Calculated properties

With PBEsol ΔSCF on r2SCAN+rVV10 geometries, we obtain for a surface Si atom (bonded to O and 2 Si, and to O of the adsorbate; 1.4 Å below the adsorbate-free surface's top heavy atom) beside reacted acetic acid (inserted into a surface Si-Si bond) on Si(100)-(2×1), with one OH and one H on each dimer, and every OH on the same side of the row (coverage 0.85 per nm²) (remark: other products may be lower) a core-level Si 2p3/2 binding energy (from the vacuum level of the adsorbate-free surface, calibrated to one measured line) of 105.22 eV and a core-level Si 2p3/2 binding-energy shift (relative to the substrate's own line) of 1.50 eV.